HSE06 run on Ca2AsP [P3m1] finished: computed band gap = 0.53 eV
HSE06 run on FrAmBr6 [R-3m] finished: computed band gap = 0.66 eV